Q: What does DFT (r2SCAN) give for CoB (Cmcm)?
A: The B_0 is 301 GPa.

Task: estimate the r²SCAN+rVV10 result for TlBr5 (Cm).
Answer: m_e* 1.40 m0

Task: estimate the DFT (r2SCAN) result for MgAgAs (F-43m).
Answer: wavelength of the reflectance dip 450 nm and dip reflectivity R_dip 32 %

Task: estimate the DFT (r2SCAN) result for Zr2Ni3CuAl2 (P3m1).
Answer: mean atomic volume 15 Å³/atom

Task: estimate the DFT (r2SCAN) result for Y2CuSn6 (Cmmm) (remark: metallic, and in good metals electrons carry most of the heat).
Answer: K/μ 1.70, longitudinal speed of sound 4.07 km s⁻¹, v_t 2.34 km s⁻¹, average sound speed v_avg 2.59 km s⁻¹, Debye temperature (Θ_D) 265 K and minimum lattice thermal conductivity κ_min 0.57 W/(m·K)

Task: estimate the r²SCAN+U+rVV10 result for CsRbFeI4 (P-1).
Answer: θ_CW -8.0 K

Task: estimate the DFT (r2SCAN) result for SmCoIn5 (P4/mmm).
Answer: indium 5p occupation number per atom 2.0 and In 5p-band center vs. E_F (occupied states) -3.29 eV

Q: What does DFT (r2SCAN) give for MgCd4O5 (I4/m)?
A: The electron effective mass m_n* (density of states) is 0.18 m0, the conduction-band effective DOS at 300 K is 2e+18 cm⁻³, the effective mass of a hole (m*_h) is 1.4 m0, the hole density-of-states effective mass is 6.8 m0, the effective DOS N_v (T = 300 K) is 4.4e+20 cm⁻³ and the E(VB) − E(VB−1) is 0.00 eV.

Task: estimate the DFT (r2SCAN) result for K2WO4 (C2/m).
Answer: average Bader charge of K 0.88 e, average Bader charge of W 2.87 e and average Bader charge of O -1.16 e

Task: estimate the DFT (r2SCAN) result for Ta2NbW5 (I4/mmm).
Answer: enthalpy of formation -0.1 eV atom⁻¹

Task: estimate the DFT (r2SCAN) result for RuAuAl2 (P4/mmm).
Answer: ruthenium 4d occupation number per atom 7.7, Ru 4d-band center vs. E_F (occupied states) -3.01 eV, gold 5d occupation number per atom 9.6, Au 5d-band center vs. E_F (occupied states) -6.24 eV, aluminum 3p occupation number per atom 2.2 and Al 3p-band center vs. E_F (occupied states) -4.93 eV

Q: What does DFT (r2SCAN) give for DyAl3 (R-3m)?
A: The closest Al–Al contact distance is 2.71 angstrom and the nearest-neighbour Dy–Al distance is 3.01 angstrom.

Task: estimate the DFT (r2SCAN) result for KPt(PO4)2 (P-3).
Answer: mean K Bader volume 21.4 Å3, mean Pt Bader volume 11.4 Å3, mean P Bader volume 2.9 Å3 and mean O Bader volume 15.2 Å3

Task: estimate the DFT (r2SCAN) result for Sc3MnGa2 (Cmmm).
Answer: fractional change in magnetic moment per fractional change in volume 0.44 and bulk modulus 78.1 GPa

Q: What does DFT (r2SCAN) give for Ba2RhPdGa6 (R-3m)?
A: The volume-normalised absorption cross-section of a small spherical particle in water over 400–700 nm is 16 μm²/μm³ and the volume-normalised absorption cross-section of a small spherical particle in water over 700–1350 nm is 4.9 μm²/μm³.

Task: estimate the r²SCAN+rVV10 result for KAgMgCl4 (P21/m).
Answer: nearest-neighbour Mg–Cl distance 2.31 angstrom, nearest-neighbour Ag–Cl distance 2.59 angstrom and nearest-neighbour K–Cl distance 3.05 angstrom